Simulation summary

[r2SCAN+rVV10] bare (110)-oriented molybdenum surface, surface Mo atom (bonded to H and 10 Mo, and to C of the adsorbate; level with the adsorbate-free surface's top heavy atom) beside reacted Hf(MeCp)2Me(OMe) (rearranged), at a coverage of 0.65/nm² (remark: other products may be lower): molybdenum–hydrogen bond length = 1.99 angstrom, minimum bond distance r_min(Mo–Mo) = 2.66 angstrom, maximum bond distance r_max(Mo–Mo) = 3.16 angstrom, d(Mo–C_ads) = 2.36 angstrom